{"formula": "stishovite (SiO2)", "sg": "P42/mnm", "xc": "non-SCC DFTB (tight binding)", "relative energy vs. the C2/c polymorph [meV atom⁻¹]": 165.4}